{"formula": "amorphous SiO₂ surface with an OH density of 4.1 nm⁻²", "case": "reaction [C2H3O2]* + Mo(NMe2)4 → NMe2* + [C2H3O2]Mo(NMe2)3 (Mo(NMe2)4 = tetrakis(dimethylamido)molybdenum) at a full inhibitor layer of acetic acid (bound by AcOH + OH* → C2H3O2* + H2O; 3.4 per nm²), 1.45 nm² cell", "xc": "optB88-vdW//r²SCAN+rVV10", "remark": "not checked against measurements; an unconfirmed saddle; one patch of a glass that a learned potential made; the slab has a lower form", "apparent barrier (transition state vs. separated reactants) [eV]": -0.41, "reaction barrier from the adsorbed state [eV]": 0.59}